Simulation summary

Crystal; Symmetry; System; Method; Result
ordered PbSe₀.₂₅S₀.₇₅; Pm3̄m; As_Se center, 1 of 4 replaced; DFT (PBEsol); "lattice constant a 5.940 Å; average of the 6 shortest interatomic distances from the doping site 2.923 Å; ΔV/V (per-atom volumes) -0.887 %"
GaBNAs; P6̄m2; -; PBE+D3(BJ); "lattice constant a 3.292 Å; lattice parameter c 6.723 Å; volumetric mass density 4.460 g/cc; mean nearest-neighbour distance 1.901 Å; average distance from Ga to its 3 nearest neighbors 1.901 Å"